Computed values

| formula | space group | case | method | remark | calculated bandgap energy [eV] | experiment |
|---|---|---|---|---|---|---|
| tetragonal lead manganese mercury oxide Pb2MnHgO4 | P4/mmm | P = 2.5 GPa | RPBE | - | 0.00 | - |
| tetragonal ordered Al0.25In0.25Ga0.5As | P-4m2 | - | HSE06@PBE | - | 1.09 | - |
| Sb2Se3 | - | 2D sheet | HSE06@PBE | - | 1.22 | - |
| tetragonal ordered Ge0.5Si0.5O2 | P-42_1m | ε_biax = +2.4% in the (100) plane | HSE06@PBE | - | 4.38 | - |
| tetragonal CdBrI | P-4m2 | - | HSE06 | - | 2.92 | - |
| tetragonal calcium fluoride CaF2 | P4_2/mnm | - | PW91 | - | 6.84 | CaF2 (fluorite, Fm-3m): band gap 12.2 eV (low temperature) |
| rhombohedral ordered In0.25Al0.75As | R3m | - | PBE | - | 0.77 | - |
| rock-salt VO | - | fixed VN cell | HSE06 | - | 0.00 | - |
| HfSi5N8 | R-3m | - | r²SCAN | - | 2.48 | - |
| GaB5N5P | P3m1 | -1.2% biaxial strain in the (0001) plane | GFN1-xTB (tight binding) | doubtful: it relaxed to a cell whose proportions differ from the given one's by over 8% | 0.00 | - |
| hexagonal ordered BiIn0.5Ga0.5O3 | P-6m2 | - | HSE06@PBE | - | 2.32 | - |
| Mg2CdSn5O8 | Pm | - | HSE06@PBE | - | 0.82 | - |